Calculated properties

[MACE-MPA-0 (machine-learned potential)] tetragonal PbAlAgO₄ in #82: C44 = 16.16 GPa, isotropic Poisson ratio (VRH) = 0.347, longitudinal wave speed cL in a polycrystal = 3.201 km/s, transverse sound velocity vt of the polycrystalline aggregate = 1.549 km/s, Debye temperature from elastic constants = 200.2 K
[PET-OMat-S (machine-learned potential)] tetragonal Ir₂CoMgB in #123: C44 = 61.57 GPa, isotropic Poisson ratio (VRH) = 0.263, longitudinal wave speed cL in a polycrystal = 5.079 km/s, transverse sound velocity vt of the polycrystalline aggregate = 2.881 km/s, Debye temperature from elastic constants = 403.7 K
[PET-OMat-S (machine-learned potential)] YGe2 in I41/amd: C44 = 4.42 GPa, isotropic Poisson ratio (VRH) = 0.386
[MACE-MPA-0 (machine-learned potential)] tetragonal MoCs₂Cl₄IBr in #107: C44 = 2.93 GPa, isotropic Poisson ratio (VRH) = 0.266, longitudinal wave speed cL in a polycrystal = 1.718 km/s, transverse sound velocity vt of the polycrystalline aggregate = 0.970 km/s, Debye temperature from elastic constants = 95.54 K
[PET-OMat-S (machine-learned potential)] Sn3Ni2 in P-3m1: C44 = 3.83 GPa, isotropic Poisson ratio (VRH) = 0.438
[MACE-MPA-0 (machine-learned potential)] trigonal TlBaO₆I in #149: C44 = 22.28 GPa, isotropic Poisson ratio (VRH) = 0.337, longitudinal wave speed cL in a polycrystal = 4.068 km/s, transverse sound velocity vt of the polycrystalline aggregate = 2.017 km/s, Debye temperature from elastic constants = 259.1 K
[PET-OMat-S (machine-learned potential)] tetragonal MnLaBaO₄ in #107: C44 = 62.45 GPa, isotropic Poisson ratio (VRH) = 0.269, longitudinal wave speed cL in a polycrystal = 5.163 km/s, transverse sound velocity vt of the polycrystalline aggregate = 2.902 km/s, Debye temperature from elastic constants = 390.1 K
[r²SCAN] tetragonal AgEuTeF in #129: C44 = 27.09 GPa, highest spin moment of any atom = 6.843 Bohr magnetons, isotropic Poisson ratio (VRH) = 0.308, longitudinal wave speed cL in a polycrystal = 3.336 km/s, transverse sound velocity vt of the polycrystalline aggregate = 1.757 km/s, Debye temperature from elastic constants = 207.9 K
[PET-OMat-S (machine-learned potential)] Ti5Cu3Al2 in P3m1: C44 = 37.90 GPa, isotropic Poisson ratio (VRH) = 0.396, longitudinal wave speed cL in a polycrystal = 4.952 km/s, transverse sound velocity vt of the polycrystalline aggregate = 2.058 km/s, Debye temperature from elastic constants = 278.7 K
[SevenNet-l3i5 (machine-learned potential)] hexagonal Zn₄PtSr in #187: C44 = 26.31 GPa, isotropic Poisson ratio (VRH) = 0.372, longitudinal wave speed cL in a polycrystal = 3.438 km/s, transverse sound velocity vt of the polycrystalline aggregate = 1.553 km/s, Debye temperature from elastic constants = 194.8 K
[MACE-MPA-0 (machine-learned potential)] rhombohedral Co₄CdMg₂O₇ in #160: C44 = 32.36 GPa, isotropic Poisson ratio (VRH) = 0.363, longitudinal wave speed cL in a polycrystal = 6.223 km/s, transverse sound velocity vt of the polycrystalline aggregate = 2.884 km/s, Debye temperature from elastic constants = 412.9 K
[SevenNet-l3i5 (machine-learned potential)] MnNi6Zn in P4/mmm: C44 = 100.1 GPa, isotropic Poisson ratio (VRH) = 0.313, longitudinal wave speed cL in a polycrystal = 5.450 km/s, transverse sound velocity vt of the polycrystalline aggregate = 2.841 km/s, Debye temperature from elastic constants = 423.6 K
[LDA] PoCl2 in P4/mmm, started as P4/mmm: C44 = -2.18 GPa
[PBEsol+U] cubic perovskite NpBaO₃ (remark: doubtful): C44 = 39.40 GPa, isotropic Poisson ratio (VRH) = 0.334, longitudinal wave speed cL in a polycrystal = 4.647 km/s, transverse sound velocity vt of the polycrystalline aggregate = 2.319 km/s, Debye temperature from elastic constants = 300.4 K
[MACE-MPA-0 (machine-learned potential)] tetragonal Ga₂CuPS₂ in #119: C44 = 41.22 GPa, isotropic Poisson ratio (VRH) = 0.311, longitudinal wave speed cL in a polycrystal = 5.231 km/s, transverse sound velocity vt of the polycrystalline aggregate = 2.741 km/s, Debye temperature from elastic constants = 337.1 K
[MACE-MPA-0 (machine-learned potential)] CdIn2GeBi4 in I-42m: C44 = 9.97 GPa, isotropic Poisson ratio (VRH) = 0.384, longitudinal wave speed cL in a polycrystal = 2.467 km/s, transverse sound velocity vt of the polycrystalline aggregate = 1.069 km/s, Debye temperature from elastic constants = 107.4 K
[PET-OMat-S (machine-learned potential)] tetragonal AlFe₃Nb₂ in #123: C44 = 70.70 GPa, isotropic Poisson ratio (VRH) = 0.323, longitudinal wave speed cL in a polycrystal = 6.036 km/s, transverse sound velocity vt of the polycrystalline aggregate = 3.084 km/s, Debye temperature from elastic constants = 430.6 K
[MACE-MPA-0 (machine-learned potential)] tetragonal PdCoTi₂ in #123: C44 = 46.71 GPa, isotropic Poisson ratio (VRH) = 0.372, longitudinal wave speed cL in a polycrystal = 4.919 km/s, transverse sound velocity vt of the polycrystalline aggregate = 2.222 km/s, Debye temperature from elastic constants = 306.9 K
[PBEsol] trigonal W₂BaO₆ in #162: C44 = 28.81 GPa, isotropic Poisson ratio (VRH) = 0.391, longitudinal wave speed cL in a polycrystal = 4.102 km/s, transverse sound velocity vt of the polycrystalline aggregate = 1.737 km/s, Debye temperature from elastic constants = 235.6 K
[PBEsol] trigonal GaB₂NAs₂ in #156: C44 = 88.78 GPa, isotropic Poisson ratio (VRH) = 0.192, longitudinal wave speed cL in a polycrystal = 7.298 km/s, transverse sound velocity vt of the polycrystalline aggregate = 4.507 km/s, Debye temperature from elastic constants = 629.5 K
[EAM (force field)] CoPt in P4/nmm: C44 = 99.67 GPa, isotropic Poisson ratio (VRH) = 0.362, longitudinal wave speed cL in a polycrystal = 4.331 km/s, transverse sound velocity vt of the polycrystalline aggregate = 2.013 km/s, Debye temperature from elastic constants = 287.6 K
[PET-OMat-S (machine-learned potential)] Pd2Co3Pt2Ni in I-4m2: C44 = 112.9 GPa, isotropic Poisson ratio (VRH) = 0.270, longitudinal wave speed cL in a polycrystal = 4.620 km/s, transverse sound velocity vt of the polycrystalline aggregate = 2.593 km/s, Debye temperature from elastic constants = 362.5 K
[PBEsol] tetragonal NiCo₅Fe₂ in #139: C44 = 160.8 GPa, isotropic Poisson ratio (VRH) = 0.303, longitudinal wave speed cL in a polycrystal = 6.374 km/s, transverse sound velocity vt of the polycrystalline aggregate = 3.390 km/s, Debye temperature from elastic constants = 513.3 K
[PET-MAD-S 1.6 (machine-learned potential)] rhombohedral In₄BAs₄Sb in #160: C44 = 24.36 GPa, isotropic Poisson ratio (VRH) = 0.331, Vickers hardness predicted by an empirical model = 3.236 GPa, longitudinal wave speed cL in a polycrystal = 3.910 km/s, transverse sound velocity vt of the polycrystalline aggregate = 1.965 km/s, Debye temperature from elastic constants = 219.6 K
[vdW-DF2] IrIn2 in Fm-3m: C44 = 20.81 GPa, isotropic Poisson ratio (VRH) = 0.373, longitudinal wave speed cL in a polycrystal = 3.290 km/s, transverse sound velocity vt of the polycrystalline aggregate = 1.483 km/s, Debye temperature from elastic constants = 172.3 K
[SevenNet-0 (machine-learned potential)] MnCo2In3 in P4/mmm: C44 = 35.34 GPa, isotropic Poisson ratio (VRH) = 0.408, longitudinal wave speed cL in a polycrystal = 3.827 km/s, transverse sound velocity vt of the polycrystalline aggregate = 1.510 km/s, Debye temperature from elastic constants = 200.7 K
[LDA] hexagonal VNbCs₂S₄ in #187: C44 = 49.70 GPa, isotropic Poisson ratio (VRH) = 0.243, longitudinal wave speed cL in a polycrystal = 5.256 km/s, transverse sound velocity vt of the polycrystalline aggregate = 3.062 km/s, Debye temperature from elastic constants = 370.2 K
[LDA] cubic RuTaLiSi in #216: C44 = 141.6 GPa, isotropic Poisson ratio (VRH) = 0.293, longitudinal wave speed cL in a polycrystal = 5.862 km/s, transverse sound velocity vt of the polycrystalline aggregate = 3.172 km/s, Debye temperature from elastic constants = 446.5 K
[rigid-ion Morse (force field)] tetragonal SnZrBa₂O₆ in #123: C44 = 89.48 GPa, isotropic Poisson ratio (VRH) = 0.252, longitudinal wave speed cL in a polycrystal = 6.692 km/s, transverse sound velocity vt of the polycrystalline aggregate = 3.851 km/s, Debye temperature from elastic constants = 523.0 K
[PET-MAD-S 1.6 (machine-learned potential)] rhombohedral In₂B₂P₃Sb in #160: C44 = 32.87 GPa, isotropic Poisson ratio (VRH) = 0.280, Vickers hardness predicted by an empirical model = 6.413 GPa, longitudinal wave speed cL in a polycrystal = 5.372 km/s, transverse sound velocity vt of the polycrystalline aggregate = 2.968 km/s, Debye temperature from elastic constants = 362.4 K
[Stillinger-Weber (force field)] rhombohedral Zn₅Hg₂S₄Se₃ in #160: C44 = 26.49 GPa, isotropic Poisson ratio (VRH) = 0.334, longitudinal wave speed cL in a polycrystal = 4.416 km/s, transverse sound velocity vt of the polycrystalline aggregate = 2.203 km/s, Debye temperature from elastic constants = 260.5 K
[MACE-MPA-0 (machine-learned potential)] rhombohedral Al₂Ga₂B₃As₇ in #160: C44 = 32.40 GPa, isotropic Poisson ratio (VRH) = 0.299, Vickers hardness predicted by an empirical model = 5.101 GPa, longitudinal wave speed cL in a polycrystal = 5.053 km/s, transverse sound velocity vt of the polycrystalline aggregate = 2.705 km/s, Debye temperature from elastic constants = 335.5 K